First-principles data

At the SevenNet-l3i5 (machine-learned potential) level, the Li$_2$ClF(110) surface in P4/mmm, no. 123 (11.9 Å thick) (remark: doubtful: the cells may differ in a second way, such as a distortion that only some of them made, so their differences needn't come from the stated change) shows a surface energy of -0.14 J/m2. At the LDA level, the ordered InAs$_{0.5}$Sb$_{0.5}$(11-20) surface in R-3m, no. 166 (8.3 Å thick) (remark: doubtful: it includes the strain energy of another functional's geometry) shows a surface energy of 0.63 J/m2. According to PBE, the W$_2$MoN$_3$(11-20) surface in P-6m2, no. 187 (8.5 Å thick) (remark: doubtful: it includes the strain energy of another functional's geometry) has a surface energy of 1.87 J/m2. In the lab, Ta (Im-3m) shows a mean surface energy of 2.5 J/m² (solid at melting point). At the PBE level, the (001) surface of Ta in Im-3m (11.5 Å film) (remark: doubtful: it includes the strain energy of another functional's geometry) shows a surface energy of 2.59 J/m2. According to MACE-MPA-0+D3(BJ) (machine-learned potential), the ordered Cd$_{0.5}$Hg$_{0.5}$S$_{0.5}$Se$_{0.5}$(11-20) surface in R3m, no. 160 (6.4 Å thick) has a surface energy of 0.41 J/m2. According to EAM (force field), the D022 ZrAl$_3$(100) surface in I4/mmm, no. 139 (4.0 Å thick) has a surface energy of 1.09 J/m2. According to SevenNet-l3i5+D3(BJ) (machine-learned potential), the ordered In$_{0.6}$Al$_{0.4}$P$_{0.4}$As$_{0.6}$(11-20) surface in R3m, no. 160 (8.3 Å thick) has a surface energy of 0.79 J/m2. Experiment gives K (bcc, Im-3m) a mean surface energy of 0.149 J/m². According to PET-MAD-S 1.6 (machine-learned potential), the (001) surface of K in Im-3m (7.8 Å film) has a surface energy of 0.13 J/m2. At the PBE level, the ordered Sn$_{0.25}$Si$_{0.75}$C(11-20) surface in P3m1, no. 156 (4.8 Å thick) shows a surface energy of 2.20 J/m2. In the lab, TaC (phase not stated) shows a mean surface energy of 1.29 J/m² (1373 K). At the r2SCAN+SOC level, the WC-type TaC(11-20) surface (9.1 Å thick) (remark: doubtful: it includes the strain energy of another functional's geometry) shows a surface energy of 2.70 J/m2. At the PBEsol level, the (100) surface of Sr2ZrTiO6 in I4/m (8.4 Å film) shows a surface energy of 1.14 J/m2. At the PBEsol level, the PtNi$_2$(010) surface in P2$_1$/m, no. 11 (5.3 Å thick) shows a surface energy of 2.86 J/m2. At the PBE level, the ordered Hf$_{0.4}$Zr$_{0.6}$N(010) surface in Immm, no. 71 (6.8 Å thick) (remark: doubtful: it includes the strain energy of another functional's geometry) shows a surface energy of 1.42 J/m2. At the MACE-MPA-0 (machine-learned potential) level, the ordered Ta$_{0.5}$Nb$_{0.5}$C(110) surface in P4/mmm, no. 123 (6.7 Å thick) shows a surface energy of 1.81 J/m2. At the WC level, the (110) surface of Li4SrN2 in I41/amd (4.0 Å film) shows a surface energy of 1.61 J/m2. According to optB88-vdW, the PtNiTe$_2$(10-10) surface in P-3m1, no. 164 (10.8 Å thick) (remark: doubtful: it includes the strain energy of another functional's geometry) has a surface energy of 0.67 J/m2. In the lab, Cu (Fm-3m) shows a mean surface energy of 1.725 J/m² (crystal-vapour). According to EAM (force field), the hcp Cu(0001) surface (6.2 Å thick) has a surface energy of 1.17 J/m2. At the PBE level, the (11-20) surface of PdNiBi2 in P-3m1 (8.4 Å film) (remark: doubtful: it includes the strain energy of another functional's geometry) shows a surface energy of 0.77 J/m2. According to r2SCAN+rVV10, the t-Te(0001) surface (6.0 Å thick) (remark: doubtful: it includes the strain energy of another functional's geometry) has a surface energy of 0.27 J/m2. According to WC, the 2H-ZnS(11-20) surface (7.7 Å thick) (remark: doubtful: it includes the strain energy of another functional's geometry) has a surface energy of 0.53 J/m2. At the PET-OMat-S (machine-learned potential) level, the stage-1 LiC$_6$(10-10) surface (3.7 Å thick) shows a surface energy of 3.63 J/m2. According to PBE, the TiSi(100) surface in Cmmm, no. 65 (3.6 Å thick) has a surface energy of 1.66 J/m2. According to r2SCAN, the (110) surface of tetragonal zircon BiVO4 in I41/amd (10.3 Å film) (remark: doubtful: it includes the strain energy of another functional's geometry) has a surface energy of 0.55 J/m2. According to PBEsol, the (010) surface of Na2Zn2S3 in P21/c (10.6 Å film) has a surface energy of 0.43 J/m2.